According to DFT-HSE06, zinc hexafluoroantimonate in P-1, No. 2 has a calculated Eg (1L) of 6.84 eV.
At the DFT-r2SCAN level, the (011) surface of CsB5O8 in P21/c (ending in B over O) shows a position of filled surface states above the valence band edge of 0.53 eV and a tensile surface stress τ averaged over in-plane directions of 0.7 N/m.
According to r2SCAN+rVV10 with HSE06 band edges, Si_{Al} in CuHg2AlTe4 (copper mercury aluminum telluride) in Pmn21, No. 31 (in the growth regime where the defect forms most readily) has an E_form at the VBM (q = +1) of 0.04 eV, an E_form at the VBM (q = -1) of 1.81 eV and an E_form at the VBM (q = -2) of 3.48 eV.
According to DFT-r2SCAN, Ba5Ru2O10 (barium ruthenium oxide) in P63/mmc, No. 194 has a magnetization M of 0.00 μ_B/atom.
At the DD-RSH-CAM level, Va_{H} in CsRb2CdH5 (cesium rubidium cadmium hydride) in I4/mcm, No. 140 (4c lattice site at (0, 0, 0) in reduced coordinates) (remark: further charges may be stable) shows a (+1/0) thermodynamic transition level above the valence band edge of 3.55 eV, a (+1/0) thermodynamic transition level below the conduction band edge of 1.72 eV, a (0/-1) thermodynamic transition level above the valence band edge of 5.06 eV and a (0/-1) thermodynamic transition level below the conduction band edge of 0.22 eV.
According to DFT-HSE06, C on P's site in Ca2CuZn2P3 in P63/mmc (site 4f at 1/3 2/3 0.07) has a (0/-1) thermodynamic transition level above the valence band edge of 0.02 eV and a (0/-1) thermodynamic transition level below the conduction band edge of 0.87 eV.
According to r2SCAN with HSE06 band edges, C_{O} in delta-BiBO (site at 0.21 0.31 0.54, multiplicity 4, Wyckoff letter a) has a (+1/0) thermodynamic transition level above the valence band edge of 2.56 eV, a (+1/0) thermodynamic transition level below the conduction band edge of 2.81 eV, a (0/-2) thermodynamic transition level above the valence band edge of 3.15 eV and a (0/-2) thermodynamic transition level below the conduction band edge of 2.22 eV.
According to r2SCAN+rVV10, a chemically disordered alloy of CdxZn1−xSe (x = 0.886) in P63mc, No. 186 has an average volume per atom of 27.6 Å3/atom.